Calculations on the hydroxylated (101) surface of α-cristobalite SiO2, initially with 4.9 single silanol groups nm⁻², after adsorbing 4.9 HCl nm⁻² (1.63 nm² cell) with r2SCAN+rVV10 yield a mean Bader charge (added H bonded to 1 Cl) of 0.38 e and a mean H-Cl bond length (added H bonded to 1 Cl) of 1.344 Å.
With r2SCAN+rVV10, we obtain for a rearranged configuration of a-Al2O3 with surface OH after HCl adsorption at 5.4 molecules/nm² (1.11 nm² cell) (remark: a rebuilt layer, which a real surface needn't reach; one patch of a glass that a learned potential made) a mean Bader charge (added Cl bonded to 1 Al) of -0.82 e and a mean Cl-Al bond length (added Cl bonded to 1 Al) of 2.183 Å.